Au3In4 (C2/m) / DFT (PBEsol) / average DOS within approximately ±0.4 eV of the Fermi level: 0.362 states/eV per atom